Calculated properties

Compound; Symmetry; System; Functional; Remark; Q (V_Zr mechanism, equilibrium, Zr-rich, from the most stable site) [eV]; Equilibrium activation energy for diffusion by the Zr vacancy mechanism, relative to its most stable site (B-rich limit) [eV]
ZrB2; P6/mmm; dissolved Os, rich limits set by the pure elements or spontaneous vacancies, ignoring other compounds; RPBE on r2SCAN geometries; "the same calculation in r2SCAN missed its lab check; may not be converged with the cell's size; this route is in doubt"; 9.46; 6.27